Calculated properties

| Crystal | Case | Functional | Remark | Initial-state O 1s binding-energy shift (relative to its element's mean in the defect-free film) [eV] | Initial-state O 1s binding-energy shift (relative to the same atom without the defect) [eV] |
|---|---|---|---|---|---|
| non-crystalline InGaZnO4 formed by cooling at 3 kelvin per picosecond | O atom (bonded to 2 In and 1 Zn; 3.66 Å from the defect) at an O vacancy holding one H (charge -1; as H on metal; the missing O was bonded to 2 In and 1 Zn; nearest metals In at 1.8 Å, In at 1.8 Å, Zn at 2.0 Å, Ga at 3.0 Å and Ga at 3.4 Å) | DFT (r2SCAN) | not checked against measurements; a learned potential made the glass; metals trap two of the electrons, and in HSE06 such forms are almost never as stable as charge +1; without the cell's charged background, about 0.2 eV higher per unit of positive charge; with the core hole its sign may differ | -0.43 | -0.29 |